Calculated properties

Within DFT (r2SCAN), Mg4Hf3ZrCu3AgIn4 (space group R3m) is found to have an alloy formation enthalpy from the P-43m parent compounds Mg4Hf4Cu3AgIn4 and Mg4Zr4Cu3AgIn4 of -1.28 meV per atom.